Calculations on V_O with 2 N substituting for 2 adjacent O, near the amorphous HfO2/amorphous In3GaZn2O8 interface (0.1 Å deep in a-HfO2, measured from interface 1) with TASK (remark: one site in one model; shallow levels aren't counted; involves a charge at which two N have bonded as N2 or its anion; the defect moves or rebonds away from this site; includes a wider rearrangement of the stack) yield a stable charge with the Fermi level at the VBM of amorphous In3GaZn2O8 of 6 e.